α-Ge, Co in an interstitial position, at the measured lattice, charge +1, spin 1, about Td symmetry, nucleus: Ge with 4 Ge at 2.44 to 2.45 Å, 4.98 Å from the atom with the most spin, mean of 4 alike | PBEsol on HSE06 geometries (remark: the isotropic part lacks core polarization) | isotropic ⁷³Ge hyperfine coupling a: 1.71 MHz | axial ⁷³Ge hyperfine coupling b (A∥ = a + 2b): -0.01 MHz